Computed values

With WC, we obtain for ordered K0.5Li0.5 [Pm-3m, #221] (remark: doubtful: it includes the strain energy of another functional's geometry) a ΔE_mix vs. Im-3m K and Im-3m Li of 161.4 meV/atom.